DFT results

compound & system & method & min ∠N-Zr-O [°] & largest ∠N–Zr–O [°] & O–Zr–O valence angle [°] \\
\hline
gaseous Zr(NMe2)3(O2CH) & name: tris(dimethylamido)(formato)zirconium & ωB97X-D3(BJ) & 90 & 146 & 57 \\